Formula  Space group  System  Method  Result
Tl₃VS₄ (thallium vanadium sulfide)  I4̄3m  n-type conduction  HSE06+SOC  Seebeck coefficient (1e+18 cm⁻³ doping, 600 K) -726 μV K⁻¹; Seebeck coefficient (1e+19 cm⁻³ doping, 600 K) -528 μV K⁻¹; Seebeck coefficient (1e+20 cm⁻³ doping, 600 K) -340 μV K⁻¹; Seebeck coefficient (1e+21 cm⁻³ doping, 600 K) -178 μV K⁻¹
Nd3CuSiS7  P63  at 300 K  DFT (r2SCAN)  phonon frequency below which 50% of the heat is carried for a grain size of 100 nm 47 1/cm; phonon frequency below which 90% of the heat is carried for a grain size of 100 nm 122 1/cm